We ran DFT (PBE) on ReMo3S3Se2Te3 (Cm) (remark: doubtful: it includes the strain energy of another functional's geometry) and found that its energy of mixing ΔE_mix (reference states: Mo4S3Se2Te3 and Re4S3Se2Te3, both in space group Cm) is 9.264 meV atom⁻¹.